Calculated properties

Task: estimate the MACE-MPA-0 (machine-learned potential) result for Ge1 Nb1 O8 Si1 Y1 [#119].
Answer: volume 12.0 Å³/atom

Task: estimate the PET-OMat-S (machine-learned potential) result for InAuNiSn [P3m1].
Answer: volume 20.2 Å³/atom

Task: estimate the PBE result for Ge2 Ti1 Zr1 [#31].
Answer: volume 17.6 Å³/atom

Q: What does PBEsol give for N2 Ru1 Zr1 [#166]?
A: The volume is 10.4 Å³/atom.

Task: estimate the SevenNet-0 (machine-learned potential) result for Cu1 Si1 Zn1 [#189].
Answer: volume 14.5 Å³/atom

Q: What does MACE-MPA-0 (machine-learned potential) give for Al1 Ga2 In1 O6 [#8] (+2% [001] uniaxial strain)?
A: The volume is 11.5 Å³/atom.

Q: What does LDA give for Fe4Co3Pd [Im-3m] (+3% uniaxial strain along [111])?
A: The volume is 11.4 Å³/atom.

Q: What does PBEsol give for Hf1 Si8 Ta1 Ti6 [#25]?
A: The volume is 14.7 Å³/atom.